Task: estimate the r2SCAN+rVV10 result for K2Pd3Te4 (Fmmm).
Answer: bulk elastic modulus 23 GPa

Q: What does hybrid DFT (HSE06) give for LaSi₂P₆ (Cmc2₁)?
A: The calculated smallest direct band-gap energy Eg,dir is 1.47 eV and the calculated SOC-corrected band gap is 1.45 eV.

Q: What does hybrid DFT (HSE06) give for C₄H₄I₂ (P1̄)?
A: The calculated smallest direct band-gap energy Eg,dir is 3.66 eV and the calculated SOC-corrected band gap is 3.44 eV.

Q: What does the study of adsorption in HSE06 (starting from r2SCAN's structures) give for Nb₄AlSnC₂(0001) (P6̄m2)?
A: The Ead of O using HSE06 is -2.68 eV.

Task: estimate the hybrid DFT (HSE06) result for Pb₃GeTe₄ (P4/mmm).
Answer: calculated smallest direct band-gap energy Eg,dir 0.90 eV

Q: What does DFT (r2SCAN) give for Ti₃NbAl₂(011̄2) (P3̄m1)?
A: The γ_surf is 2.14 J/m^2.

Q: What does r2SCAN+rVV10 give for PbMg₂F₆ (P3̄1m)?
A: The bulk elastic modulus is 76 GPa.

Q: What does DFT (r2SCAN) give for beta-NbPt₃(101̄)?
A: The γ_surf is 2.07 J/m^2.

Task: estimate the hybrid DFT (HSE06) result for K₂CdGeS₄ (I4̄2m).
Answer: calculated E_gap 3.73 eV

Task: estimate the RPBE result for Nb₃Ni₃C(110) (Fd3̄m) (slab: large).
Answer: E_ads(H) from RPBE -0.804 eV

Q: What does DFT (r2SCAN) give for MoPt₂ (Immm)?
A: The density ρ is 17.81 g/cc, the decomposition energy ΔEd (compound minus competing phases) is -70 meV atom⁻¹, the cohesive energy Ec is 6.05 eV atom⁻¹ and the N(EF) is 0.60 per eV per atom.

Q: What does r2SCAN+rVV10 give for AgTeSe (P2/c)?
A: The density ρ is 6.78 g/cc, the decomposition energy ΔEd (compound minus competing phases) is 38 meV atom⁻¹, the cohesive energy Ec is 2.83 eV atom⁻¹ and the N(EF) is 0.23 per eV per atom.

Task: estimate the r2SCAN+rVV10 result for the (130) surface of Cs2Si2Se5 (C2/c).
Answer: γ_surf 0.25 J/m^2

Q: What does r2SCAN+rVV10 give for La3FeBr3 (P21/m)?
A: The calculated E_gap is 0.19 eV.

Q: What does DFT (r2SCAN) give for ZrCd (P4/nmm)?
A: The total magnetic moment per atom is 0.00 Bohr magnetons per atom.

Task: estimate the HSE06, as a correction to r2SCAN result for the (101) surface of Tl2SnO3 (Pnma).
Answer: HSE06 ionization potential 4.74 eV and HSE06 electron affinity 2.90 eV

Q: What does hybrid DFT (HSE06) give for BiTa₃O₉ (Pnma)?
A: The calculated E_gap is 4.14 eV.

Task: estimate the r2SCAN+rVV10 result for FeRhSb6 (C2/m).
Answer: bulk elastic modulus 89 GPa

Q: What does r2SCAN+U, scaled to measurement give for MgCdZn2Se4 (I-42m)?
A: The Mn²⁺ luminescence energy from r2SCAN+U is 2.21 eV.

Task: estimate the DFT (r2SCAN) result for FeB-type zirconium monogermanide(001) (remark: on (001), next to Zr).
Answer: r2SCAN H₂(g) dissociative chemisorption barrier 0.297 eV, energy barrier for H₂ dissociation from the molecularly adsorbed state (r²SCAN) 0.65 eV, ETS for H₂ dissociation in r2SCAN 0.30 eV and final-state energy for H₂ dissociation onto adjacent sites (r2SCAN) 0.19 eV

Task: estimate the r2SCAN+rVV10 result for Sn₃WO₆ (C2/c).
Answer: density ρ 6.50 g/cc, decomposition energy ΔEd (compound minus competing phases) 35 meV atom⁻¹ and cohesive energy Ec 5.39 eV atom⁻¹

Task: estimate the DFT (r2SCAN) result for GaAl3P4 (P-43m).
Answer: density ρ 2.79 g/cc, decomposition energy ΔEd (compound minus competing phases) 3 meV atom⁻¹ and cohesive energy Ec 4.09 eV atom⁻¹

Q: What does r2SCAN+U+rVV10 give for the (111̄) facet of cobalt metaphosphate (CoP₂O₆) (C2/c)?
A: The γ_surf is 0.88 J/m^2.

Q: What does DFT (r2SCAN) give for 2H-copper scandium oxide(101̄0) (P6₃/mmc)?
A: The electron affinity (semilocal DFT) is 2.48 eV and the semilocal ionisation potential IP = E_vac − EV is 5.06 eV.

Q: What does DFT (r2SCAN) give for YCuO₃(100) (Pnma)?
A: The valence band maximum below the vacuum level is 6.08 eV.

Q: What does derived from HSE06, and from the study of doping limits (r2SCAN+rVV10, against HSE06's band edges) give for ScInTe3 (R3m)?
A: The separation of the n-type and p-type Fermi-level pinning energies is 1.25 eV.

Task: estimate the r2SCAN+rVV10 result for NbS₂Br₂ (C2/m).
Answer: density ρ 4.32 g/cc, decomposition energy ΔEd (compound minus competing phases) -49 meV atom⁻¹ and cohesive energy Ec 4.16 eV atom⁻¹

Q: What does DFT (r2SCAN) give for Nb4Cu3 (P6/mmm)?
A: The formation enthalpy is 0.02 eV atom⁻¹.

Q: What does r2SCAN+U give for Gd₂WO₆ (P2₁2₁2₁)?
A: The modulus of rigidity is 61 GPa and the E is 161 GPa.

Q: What does r2SCAN+D4 give for GeSiSe₃ (P2₁/c)?
A: The average volume per atom is 27.2 Å3/atom.

Q: What does r2SCAN+rVV10 give for Sc3SbO (Pm-3m)?
A: The formation enthalpy is -1.64 eV atom⁻¹.

Task: estimate the DFT (r2SCAN) result for Ta8Ru32Zn24C (I4mm) (no spin).
Answer: formation enthalpy -0.13 eV atom⁻¹